Mo solute at the Σ = 27 (115)[1-10] symmetrical tilt boundary in face-centred cubic Cu, substituting for Cu, 1.0 solute atoms per nm²
functional: LDA + Landauer transport
remark: the same calculation in r2SCAN missed its lab check on pure metals' clean boundaries; may depend on the cell's size; what a magnetic solute adds depends strongly on the functional; the functionals differ on the solute's moment; may not be converged; the boundary changed form in its last relaxation; its magnetic state is unsure
spin-up RA product: 0.839 fΩ m²
RA of the spin-down channel alone: 0.839 fΩ m²